hybrid DFT (HSE06) run on Si-I, substitutional niobium (NbSi), net spin 1 μB at charge 0 and 2 μB at charge -1 finished: ΔQ (0/-1) = 0.64 amu^½ Å, largest single-atom relaxation between charge states 0 and -1 = 0.03 Å